First-principles data

* ZnMg2S3 [#9]: r2SCAN+rVV10 hole effective mass in the lightest direction 0.99 m_0, effective hole mass mh* along the direction of largest mass 1.57 m_0, splitting between the spin-up and spin-down valence band maxima 0.00 eV, energy separation to the next band at the valence band maximum 0.01 eV
* ScInS3 [I41/amd]: r2SCAN+rVV10 hole effective mass in the lightest direction 2.21 m_0, effective hole mass mh* along the direction of largest mass 7.70 m_0, splitting between the spin-up and spin-down valence band maxima 0.00 eV, energy separation to the next band at the valence band maximum 0.24 eV
* Tl2Ge2Se5 [#15]: r2SCAN+rVV10 hole effective mass in the lightest direction 0.89 m_0, effective hole mass mh* along the direction of largest mass 1.99 m_0, splitting between the spin-up and spin-down valence band maxima 0.00 eV, energy separation to the next band at the valence band maximum 0.17 eV
* perovskite thulium orthochromite: r2SCAN+U+rVV10 hole effective mass in the lightest direction 3.36 m_0, effective hole mass mh* along the direction of largest mass 4.03 m_0, splitting between the spin-up and spin-down valence band maxima 0.00 eV, energy separation to the next band at the valence band maximum 0.22 eV
* KY2CuS4 [Cmcm]: r2SCAN+rVV10 hole effective mass in the lightest direction 0.42 m_0, effective hole mass mh* along the direction of largest mass 5.15 m_0, splitting between the spin-up and spin-down valence band maxima 0.00 eV, energy separation to the next band at the valence band maximum 0.17 eV
* InAsS4 [#82]: r2SCAN+rVV10 hole effective mass in the lightest direction 0.91 m_0, effective hole mass mh* along the direction of largest mass 1.43 m_0, splitting between the spin-up and spin-down valence band maxima 0.00 eV, energy separation to the next band at the valence band maximum 0.46 eV
* In2TeS5 [#1]: r2SCAN+rVV10 hole effective mass in the lightest direction 1.73 m_0, effective hole mass mh* along the direction of largest mass 7.01 m_0, splitting between the spin-up and spin-down valence band maxima 0.00 eV, energy separation to the next band at the valence band maximum 0.24 eV
* Ge4Se9 [#29]: r2SCAN+rVV10 hole effective mass in the lightest direction 0.71 m_0, effective hole mass mh* along the direction of largest mass 13.72 m_0, splitting between the spin-up and spin-down valence band maxima 0.00 eV, energy separation to the next band at the valence band maximum 0.04 eV
* CuNd2KS4 [#63]: r2SCAN+rVV10 hole effective mass in the lightest direction 0.57 m_0, effective hole mass mh* along the direction of largest mass 5.55 m_0, splitting between the spin-up and spin-down valence band maxima 0.00 eV, energy separation to the next band at the valence band maximum 0.09 eV
* wurtzite silicon carbide: DFT (r2SCAN) hole effective mass in the lightest direction 1.12 m_0, effective hole mass mh* along the direction of largest mass 1.42 m_0, splitting between the spin-up and spin-down valence band maxima 0.00 eV, energy separation to the next band at the valence band maximum 0.00 eV; vs experimental value: SiC (6H, P63mc): hole mass 1 m_e (p-type, Hall measurements)
* LaGeS3 [#14]: r2SCAN+rVV10 hole effective mass in the lightest direction 0.76 m_0, effective hole mass mh* along the direction of largest mass 1.82 m_0, splitting between the spin-up and spin-down valence band maxima 0.00 eV, energy separation to the next band at the valence band maximum 0.56 eV
* pyrite-type MgSe2: r2SCAN+rVV10 hole effective mass in the lightest direction 0.84 m_0, effective hole mass mh* along the direction of largest mass 0.84 m_0, splitting between the spin-up and spin-down valence band maxima 0.00 eV, energy separation to the next band at the valence band maximum 0.40 eV
* Al2TeS5 [#1]: r2SCAN+rVV10 hole effective mass in the lightest direction 1.50 m_0, effective hole mass mh* along the direction of largest mass 10.2 m_0, splitting between the spin-up and spin-down valence band maxima 0.00 eV, energy separation to the next band at the valence band maximum 0.35 eV
* perovskite neodymium chromite: r2SCAN+U+rVV10 hole effective mass in the lightest direction 3.64 m_0, effective hole mass mh* along the direction of largest mass 4.45 m_0, splitting between the spin-up and spin-down valence band maxima 0.00 eV, energy separation to the next band at the valence band maximum 0.00 eV
* CdZnSe2 [P-4m2]: r2SCAN+rVV10 hole effective mass in the lightest direction 0.58 m_0, effective hole mass mh* along the direction of largest mass 0.73 m_0, splitting between the spin-up and spin-down valence band maxima 0.00 eV, energy separation to the next band at the valence band maximum 0.00 eV
* FeSn2C6N6 [#147]: r2SCAN+rVV10 hole effective mass in the lightest direction 1.89 m_0, effective hole mass mh* along the direction of largest mass 3.68 m_0, splitting between the spin-up and spin-down valence band maxima 0.00 eV, energy separation to the next band at the valence band maximum 0.55 eV
* CdCaSe2 [#115]: r2SCAN+rVV10 hole effective mass in the lightest direction 2.54 m_0, effective hole mass mh* along the direction of largest mass 5.40 m_0, splitting between the spin-up and spin-down valence band maxima 0.00 eV, energy separation to the next band at the valence band maximum 0.00 eV
* Zn3TeS2 [#9]: r2SCAN+rVV10 hole effective mass in the lightest direction 0.27 m_0, effective hole mass mh* along the direction of largest mass 2.30 m_0, splitting between the spin-up and spin-down valence band maxima 0.00 eV, energy separation to the next band at the valence band maximum 0.15 eV
* ZnSrSe2 [#115]: r2SCAN+rVV10 hole effective mass in the lightest direction 1.42 m_0, effective hole mass mh* along the direction of largest mass 1.60 m_0, splitting between the spin-up and spin-down valence band maxima 0.00 eV, energy separation to the next band at the valence band maximum 0.00 eV
* InPS4 [#82]: r2SCAN+rVV10 hole effective mass in the lightest direction 0.74 m_0, effective hole mass mh* along the direction of largest mass 1.16 m_0, splitting between the spin-up and spin-down valence band maxima 0.00 eV, energy separation to the next band at the valence band maximum 0.56 eV
* Cd3BeSe4 [I-42m]: r2SCAN+rVV10 hole effective mass in the lightest direction 0.69 m_0, effective hole mass mh* along the direction of largest mass 0.72 m_0, splitting between the spin-up and spin-down valence band maxima 0.00 eV, energy separation to the next band at the valence band maximum 0.00 eV
* CuNd2RbS4 [#63]: r2SCAN+rVV10 hole effective mass in the lightest direction 0.77 m_0, effective hole mass mh* along the direction of largest mass 6.60 m_0, splitting between the spin-up and spin-down valence band maxima 0.00 eV, energy separation to the next band at the valence band maximum 0.06 eV